W in place of one Si atom 0.3 Å below the Si-terminated C49-TiSi2(021) surface (axes a < c < b) was studied in rev-vdW-DF2 (remark: the real surface would probably be partly covered by its own adatoms), where its h_W above the clean-surface top atomic plane equals -0.38 Å, its W displacement from the ideal lattice site equals 0.66 Å, its distance from the tungsten atom to its nearest titanium neighbor equals 2.55 Å, its distance from the tungsten atom to its nearest silicon neighbor equals 2.58 Å, its net Bader charge of W equals -0.17 e and its maximum atomic displacement d_max in the host equals 0.32 Å. W in place of one Co atom 4.3 Å below the Co/Si-terminated CoSi(100) surface was studied in rev-vdW-DF2, where its h_W above the clean-surface top atomic plane equals -4.25 Å, its W displacement from the ideal lattice site equals 0.10 Å, its distance from the tungsten atom to its nearest silicon neighbor equals 2.39 Å, its distance from the tungsten atom to its nearest cobalt neighbor equals 2.72 Å, its net Bader charge of W equals -0.03 e and its maximum atomic displacement d_max in the host equals 0.18 Å. W in place of one Mo atom 4.4 Å below the Mo(110) surface was studied in rev-vdW-DF2, where its h_W above the clean-surface top atomic plane equals -4.37 Å, its W displacement from the ideal lattice site equals 0.00 Å, its distance from the tungsten atom to its nearest molybdenum neighbor equals 2.73 Å, its net Bader charge of W equals -0.12 e and its maximum atomic displacement d_max in the host equals 0.01 Å. Within rev-vdW-DF2, W in place of one Si atom 2.5 Å below the Ni/Si-terminated NiSi(111) surface (axes b < a < c) (remark: a whole plane shifted sideways, so it may depend on the slab's size) is found to have a h_W above the clean-surface top atomic plane of -1.85 Å, a W displacement from the ideal lattice site of 0.73 Å, a distance from the tungsten atom to its nearest nickel neighbor of 2.39 Å, a distance from the tungsten atom to its nearest silicon neighbor of 2.59 Å, a net Bader charge of W of 0.60 e and a maximum atomic displacement d_max in the host of 0.82 Å. Within rev-vdW-DF2, substitutional W at a lattice site 2.2 Å below the stepped Rh(211) surface is found to have a h_W above the clean-surface top atomic plane of -2.15 Å, a W displacement from the ideal lattice site of 0.09 Å, a distance from the tungsten atom to its nearest rhodium neighbor of 2.56 Å, a net Bader charge of W of 1.11 e and a maximum atomic displacement d_max in the host of 0.04 Å. one W atom in Ir(100) (substitutional site, top surface layer) was studied in rev-vdW-DF2 (remark: the real surface reconstructs, unlike this one), where its h_W above the clean-surface top atomic plane equals 0.02 Å, its W displacement from the ideal lattice site equals 0.02 Å, its distance from the tungsten atom to its nearest iridium neighbor equals 2.63 Å, its net Bader charge of W equals 1.02 e and its maximum atomic displacement d_max in the host equals 0.04 Å. Within rev-vdW-DF2, substitutional W on one Si site 4.4 Å below the Si-terminated (112) surface of tetragonal MoSi2 is found to have a h_W above the clean-surface top atomic plane of -3.76 Å, a W displacement from the ideal lattice site of 0.60 Å, a distance from the tungsten atom to its nearest molybdenum neighbor of 2.49 Å, a distance from the tungsten atom to its nearest silicon neighbor of 2.64 Å, a net Bader charge of W of 0.26 e and a maximum atomic displacement d_max in the host of 0.48 Å. a single W-for-Ni substitution (site depth 3.8 Å) in Ni-terminated δ-Ni2Si(100) (axes b < a < c) was studied in rev-vdW-DF2, where its h_W above the clean-surface top atomic plane equals -3.43 Å, its W displacement from the ideal lattice site equals 0.36 Å, its distance from the tungsten atom to its nearest silicon neighbor equals 2.43 Å, its distance from the tungsten atom to its nearest nickel neighbor equals 2.59 Å, its net Bader charge of W equals 0.28 e and its maximum atomic displacement d_max in the host equals 0.47 Å.